DFT results

1. 4H-SiC (space group P6₃mc) in which Sb replaces 6.25% of the C atoms (3.0×10²¹ cm⁻³), periodically repeated neutral dopants, h site coordinated by 4 Si, r2SCAN lattice constants of the pristine host, site symmetry 3m, no SOC: LAK on r2SCAN geometries (remark: not checked against measurements; another form is close in energy, and other methods may prefer it; the valence band edge is ill-defined) calculated mean energy of the third-lowest majority-spin impurity band in the gap (above the valence band edge) 1.79 eV, calculated bottom of the third-lowest majority-spin impurity band in the gap (above the valence band edge) 1.58 eV, calculated top of the third-lowest majority-spin impurity band in the gap (above the valence band edge) 2.16 eV, filling of the third-lowest majority-spin impurity band in the gap 83 %, share on Sb of the third-lowest majority-spin impurity band in the gap 24 %, share on Sb's neighbors of the third-lowest majority-spin impurity band in the gap 27 %